DFT results

4H-SiC (P63mc), Cl on C's site next to P on C's site, 4H polytype, charge -1, spin 1/2, on the hexagonal site of C and the quasi-cubic site of C, about C1 symmetry, nucleus: Si with 4 C at 1.88 to 1.89 Å, 2.68 Å from the atom with the most spin; PBEsol on HSE06 geometries (remark: probably depends on the cell's size); net spin within the atom's Voronoi cell: 0.046 electrons
baddeleyite-type HfO2, pair made of substitutional Ca on the Hf site and substitutional Ti on the Hf site, charge -1, spin 1/2, about C1 symmetry, nucleus: Ti with 6 O at 1.84 to 2.16 Å, part of the defect, 2.78 Å from the atom with the most spin; HSE (remark: this charge is never the stable one); net spin within the atom's Voronoi cell: -0.024 electrons; local s-channel spin population (PAW-sphere projection): -0.001 electrons; atomic p spin population ρ_p (PAW sphere): -0.002 electrons; atomic d spin population ρ_d (PAW sphere): -0.023 electrons
A-type La2O3, substitutional Fe on the La site, charge +2, spin 7/2, about Cs symmetry, nucleus: La with 7 O at 2.34 to 2.72 Å, 3.41 Å from the atom with the most spin, mean of 2 alike; DD-PBE0 on HSE06 geometries; net spin within the atom's Voronoi cell: 0.000 electrons
Hf1 O4 Zr1 (#7), pair made of substitutional La on the Zr site and substitutional La on the Zr site, polar orthorhombic phase, Hf and Zr in alternate (001) planes, charge -1, spin 1/2, about C1 symmetry, nucleus: Hf with 7 O at 1.98 to 2.30 Å, 3.97 Å from the atom with the most spin; PBEsol on HSE06 geometries (remark: this charge is never the stable one); net spin within the atom's Voronoi cell: 0.007 electrons
α-Al2O3 (R-3c), Si on Al's site next to Zn on Al's site, charge -1, spin 1/2, about C1 symmetry, nucleus: O with 1 Si at 1.74 Å and 3 Al at 1.89 to 2.08 Å, 1.74 Å from the atom with the most spin; r2SCAN on HSE06 geometries (remark: this charge is never the stable one); net spin within the atom's Voronoi cell: 0.052 electrons
zinc blende GaAs, pair made of substitutional Be on the Ga site and the As vacancy, charge -1, spin 1/2, about Cs symmetry, nucleus: Ga with 3 As at 2.51 to 2.64 Å and 1 Ga at 2.85 Å, 3.55 Å from the atom with the most spin, mean of 2 alike; PBEsol on HSE06 geometries (remark: this charge is never the stable one); net spin within the atom's Voronoi cell: 0.045 electrons
β-Ga2O3, pair made of substitutional C on the O site and substitutional Si on the Ga site, charge 0, spin 1/2, on the Ga site with 4 O at a mean 1.84 Å and the O site with 3 Ga at a mean 1.87 Å, about C1 symmetry, nucleus: Si with 3 O at 1.67 to 1.68 Å and 1 C at 1.77 Å, part of the defect, 1.77 Å from the atom with the most spin; HSE; net spin within the atom's Voronoi cell: 0.029 electrons; local s-channel spin population (PAW-sphere projection): -0.005 electrons; atomic p spin population ρ_p (PAW sphere): -0.001 electrons; atomic d spin population ρ_d (PAW sphere): 0.013 electrons
B1 N1 (#216), substitutional Fe on the B site, charge 0, spin 5/2, about Td symmetry, nucleus: Fe with 4 N at 1.81 Å, part of the defect and with the most spin; PBEsol on HSE06 geometries; net spin within the atom's Voronoi cell: 3.622 electrons
diamond cubic Si, Bi–vacancy pair (E center), charge -1, spin 1, about C3v symmetry, nucleus: Bi with 3 Si at 2.71 Å, part of the defect, 3.27 Å from the atom with the most spin; PBEsol on HSE06 geometries; net spin within the atom's Voronoi cell: 0.027 electrons
wurtzite AlN (P63mc), Zr on Al's site next to a vacancy of Al, charge -1, spin 1/2, about C1 symmetry, nucleus: Al with 4 N at 1.87 to 1.90 Å, 1.87 Å from the atom with the most spin; r2SCAN on HSE06 geometries; net spin within the atom's Voronoi cell: -0.003 electrons
zinc blende GaP (#216), pair made of substitutional Zn on the Ga site and substitutional Zn on the Ga site, charge -1, spin 1/2, about C2v symmetry, nucleus: Ga with 4 P at 2.36 to 2.38 Å, 5.91 Å from the atom with the most spin, mean of 2 alike; PBEsol on HSE06 geometries (remark: probably depends on the cell's size); net spin within the atom's Voronoi cell: 0.009 electrons
wurtzite GaN, pair made of substitutional Fe on the Ga site and substitutional Mg on the Ga site, charge 0, spin 2, about Cs symmetry, nucleus: Fe with 4 N at 1.85 to 1.93 Å, part of the defect and with the most spin; DD-PBE0 on HSE06 geometries; net spin within the atom's Voronoi cell: 3.606 electrons